Simulation summary

adsorbate-free Ta (110) facet, surface Ta atom (bonded to 10 Ta, and to Cl of the adsorbate; 0.1 Å above the adsorbate-free surface's top heavy atom; one of 5 alike) beside reacted TaCl5 (split into Cl3Ta (on Ta) and 2 × Cl (on Ta)), coverage 0.81 per nm²; RPBE ΔSCF on r2SCAN+rVV10 geometries (remark: its lab check passed, but had no case like this; other products may be lower); E<sub>B</sub>(Ta 4f7/2) (E<sub>F</sub> = 0, calibrated to one experimental line) 22.05 eV; ΔE<sub>B</sub>(Ta 4f7/2) relative to the substrate line 0.49 eV
bare θ-TaN(0001), ending in Ta, surface Ta atom (bonded to 3 N, and to 2 C and 2 O of the adsorbate; 0.1 Å above the adsorbate-free surface's top heavy atom) beside reacted Mo(CO)6 (split into C5MoO5 (on Ta) and CO (on Ta)), coverage 1.12 per nm²; r2SCAN ΔSCF on r2SCAN+rVV10 geometries (remark: its lab check passed, but had no case like this; the surface is metastable, as it has a lower form; its calibration, in a metal, may not carry over; other products may be lower); E<sub>B</sub>(Ta 4f7/2) (E<sub>F</sub> = 0, calibrated to one experimental line) 23.25 eV